{"formula": "orthorhombic Ga2GeO5", "sg": "No. 63", "xc": "DD-r2SCANH with spin-orbit coupling", "E_g^dir − E_g (DD-r2SCANH) [eV]": 0.22}
{"formula": "tetragonal AgCuHgS4Si", "sg": "No. 82", "xc": "DD-r2SCANH with spin-orbit coupling", "E_g^dir − E_g (DD-r2SCANH) [eV]": 0.00}
{"formula": "orthorhombic GeRbSe4Sm", "sg": "No. 19", "xc": "DD-r2SCANH", "remark": "4f levels left out", "E_g^dir − E_g (DD-r2SCANH) [eV]": 0.06}
{"formula": "monoclinic B2Ba2ClO6Y", "sg": "No. 11", "xc": "DD-r2SCANH with spin-orbit coupling", "E_g^dir − E_g (DD-r2SCANH) [eV]": 0.10}